Calculated properties

* Zn5S3Se2 in Cm, +3% uniaxial strain along [001], other dimensions held: PBE directionally averaged hole effective mass (harmonic mean) 0.304 m₀, strain energy 6.623 meV/atom, uniaxial stress (tension positive) 3.405 GPa
* ZnSiN₂ in #166, +5.4% shear strain between [0001] and [11-20]: r2SCAN directionally averaged hole effective mass (harmonic mean) 0.655 m₀, strain energy 5.369 meV/atom, τ_shear 3.673 GPa
* Na₂InScF₆ in #225: r2SCAN directionally averaged hole effective mass (harmonic mean) 1.015 m₀
* HfZr₂TiO₈ in #21, +2% biaxial strain in the (001) plane: r2SCAN (remark: doubtful) directionally averaged hole effective mass (harmonic mean) 3.457 m₀
* MgH2O2, sheet: r2SCAN directionally averaged hole effective mass (harmonic mean) 1.140 m₀
* ordered Cd₀.₂₅Zn₀.₇₅Se in #25: PBE+D3 directionally averaged hole effective mass (harmonic mean) 0.198 m₀
* ScGa₂AlO₆ in #146: revPBE directionally averaged hole effective mass (harmonic mean) 2.140 m₀
* Sc2TaNbO8 in P2, +2.4% uniaxial strain along [100]: LDA (remark: doubtful) directionally averaged hole effective mass (harmonic mean) 1.991 m₀
* defect chalcopyrite CdGa₂Se₄, -0.75% biaxial strain in the (110) plane: PBE+D3 directionally averaged hole effective mass (harmonic mean) 0.324 m₀
* Ba₃TiO₅ in #140, at 4 GPa: PBEsol (remark: doubtful) directionally averaged hole effective mass (harmonic mean) 1.281 m₀
* CdMg2ZnS3Se in Cm, -2.4% biaxial strain in the (001) plane: LDA directionally averaged hole effective mass (harmonic mean) 0.420 m₀, strain energy 5.379 meV/atom, mean in-plane stress (negative in compression) -1.588 GPa
* HfSnSi₂O₈ in #119: LDA directionally averaged hole effective mass (harmonic mean) 2.229 m₀